DFT results

LAK on r2SCAN geometries predicts that a Ga atom (bonded to 4 O; to 5 O without the defect; 3.12 Å from the defect) at an O vacancy (charge +2; the missing O was bonded to 1 In, 1 Ga and 1 Zn; nearest metals Zn at 2.1 Å, In at 2.5 Å, Ga at 3.0 Å, Ga at 3.1 Å and Ga at 3.5 Å) in amorphous InGaZnO4 cooled from the melt at 270 K/ps (remark: such values missed their lab check; a learned potential made the glass; the sign means little, as η is near 1) has a ⁷¹Ga NMR quadrupolar coupling parameter C_Q of -19.6 MHz.